DFT results

Task: estimate the r2SCAN result for zircon-type yttrium vanadate.
Answer: density 4.24 g/cm³, energy above competing phases -203 meV/atom and cohesive energy 6.64 eV/atom
When YVO4 (I41/amd) is measured, the density is 4.22 g/cm³ (298 K).

Q: What does r2SCAN give for LiCu2Au (space group P4/nmm)?
A: The volume is 13.4 Å³/atom.

Q: What does r2SCAN give for Na2Cd2SnAs (space group P4mm)?
A: The phonon-limited resistivity at 300 K is 31.4 μΩ cm.

Q: What does r2SCAN give for LiFe2P2 (space group I4/mmm)?
A: The net moment is 0.34 μB/atom.